Computed values

Task: estimate the r2SCAN+U result for MgAl2O4 (space group Imma).
Answer: net magnetic moment μ 0.00 μ_B/atom

Q: What does r2SCAN give for FeCo2 (space group Fmmm)?
A: The net magnetic moment μ is 2.19 μ_B/atom.

Q: What does r2SCAN give for KSr2Nb3Ru8Sn5 (space group P4/mmm)?
A: The net magnetic moment μ is 0.00 μ_B/atom.

Q: What does r2SCAN+rVV10 give for zinc-blende GaSb (space group F-43m)?
A: The net magnetic moment μ is 0.00 μ_B/atom.

Q: What does HSE06+D3 give for InGa2AlAs4 (space group I-42m)?
A: The net magnetic moment μ is 0.00 μ_B/atom.

Q: What does r2SCAN give for CaNi3Zn8 (space group C2)?
A: The net magnetic moment μ is 0.00 μ_B/atom.

Q: What does r2SCAN+rVV10 give for cubic pyrochlore Cd2Re2O7 (remark: the magnetic order is undecided)?
A: The net magnetic moment μ is 0.00 μ_B/atom.

Q: What does r2SCAN+rVV10 give for Li2TlMgSbSe4 (space group P6_3mc)?
A: The net magnetic moment μ is 0.00 μ_B/atom.

Q: What does SCAN give for Sr8Ru15Sb16 (space group P-4m2)?
A: The net magnetic moment μ is 0.00 μ_B/atom.

Task: estimate the r2SCAN+rVV10 result for Bi6CuZr6S19Cl5 (space group Pmn21).
Answer: net magnetic moment μ 0.00 μ_B/atom

Task: estimate the r2SCAN result for ScPt8 (space group I4/mmm).
Answer: net magnetic moment μ 0.00 μ_B/atom

Q: What does r2SCAN give for CsMgBi (space group P6_3/mmc)?
A: The net magnetic moment μ is 0.00 μ_B/atom.

Task: estimate the LDA result for La2SbTe (space group R-3m).
Answer: net magnetic moment μ 0.00 μ_B/atom

Task: estimate the r2SCAN result for KBa3Cu8S8 (space group Pm).
Answer: net magnetic moment μ 0.00 μ_B/atom

Task: estimate the r2SCAN result for HfFeP6 (space group C2/m).
Answer: net magnetic moment μ 0.00 μ_B/atom

Q: What does r2SCAN give for Ca2PbZrSi2O10 (space group P-1)?
A: The net magnetic moment μ is 0.00 μ_B/atom.

Task: estimate the HSE06 result for Cu2BeHfTe4 (space group P-42m).
Answer: net magnetic moment μ 0.00 μ_B/atom

Task: estimate the r2SCAN+U result for PbV2O7 (space group P21/c).
Answer: net magnetic moment μ 0.00 μ_B/atom

Task: estimate the r2SCAN+rVV10 result for Cs2C12Te3 (space group P2/m).
Answer: net magnetic moment μ 0.00 μ_B/atom

Q: What does r2SCANh give for CaCu16In8B7Se31Br (space group P1)?
A: The net magnetic moment μ is 0.00 μ_B/atom.

Q: What does r2SCAN give for MgWSiO6 (space group P312)?
A: The net magnetic moment μ is 0.00 μ_B/atom.

Q: What does r2SCAN give for PdSi2 (space group Pa-3)?
A: The net magnetic moment μ is 0.00 μ_B/atom.

Task: estimate the r2SCAN result for YPaAs3 (space group P4/nmm).
Answer: net magnetic moment μ 0.00 μ_B/atom

Q: What does r2SCAN give for V6CrIr (space group I4/mmm)?
A: The net magnetic moment μ is 0.00 μ_B/atom.